DFT results

| Crystal | System | Theory | Remark | Shortest bond length between an Ti atom of the adsorbate and an Mo atom of the surface [Å] |
|---|---|---|---|---|
| TiBr4 adsorbed on bare Mo(110) | coverage 0.89 per nm², intact | vdW-DF2 | partly dissociated, with a bond stretched by over 18%; at best metastable, as a reacted form is lower in r2SCAN+rVV10 | 2.64 |